Calculated properties

When the homogeneous gas reaction in which Sn(CH3)4 and SiH2Cl2 swap ligands to yield Sn(CH3)3Cl and SiH2ClCH3 is calculated with ωB97M-V//ωB97X-D3(BJ), the quantum tunnelling correction factor at 100 °C from the Eckart model for the highest transition state is 1, the quantum tunnelling correction factor at 200 °C from the Eckart model for the highest transition state is 1, the quantum tunnelling correction factor at 300 °C from the Eckart model for the highest transition state is 1 and the quantum tunnelling correction factor at 400 °C from the Eckart model for the highest transition state is 1.

We ran ωB97M-V//ωB97X-D3(BJ) on the gas-phase formation of SiHI2OCH(CH3)2 and H2 from SiH2I2 and CH3CH(CH3)OH by protonolysis and found that its quantum tunnelling correction factor at 100 °C from the Eckart model for the highest transition state is 4.7, its quantum tunnelling correction factor at 200 °C from the Eckart model for the highest transition state is 2.4, its quantum tunnelling correction factor at 300 °C from the Eckart model for the highest transition state is 1.8 and its quantum tunnelling correction factor at 400 °C from the Eckart model for the highest transition state is 1.5.

When the gas-phase protolysis GeCl(OCH3)3 + CH3OH → Ge(OCH3)4 + HCl is calculated with ωB97M-V//ωB97X-D3(BJ), the quantum tunnelling correction factor at 100 °C from the Eckart model for the highest transition state is 1, the quantum tunnelling correction factor at 200 °C from the Eckart model for the highest transition state is 1, the quantum tunnelling correction factor at 300 °C from the Eckart model for the highest transition state is 1 and the quantum tunnelling correction factor at 400 °C from the Eckart model for the highest transition state is 1.

We ran ωB97M-V//ωB97X-D3(BJ) on the gas-phase protolysis TaH3Cp2 + HCl → TaH2Cp2Cl + H2 and found that its quantum tunnelling correction factor at 100 °C from the Eckart model for the highest transition state is 1.2, its quantum tunnelling correction factor at 200 °C from the Eckart model for the highest transition state is 1.1, its quantum tunnelling correction factor at 300 °C from the Eckart model for the highest transition state is 1.1 and its quantum tunnelling correction factor at 400 °C from the Eckart model for the highest transition state is 1.1.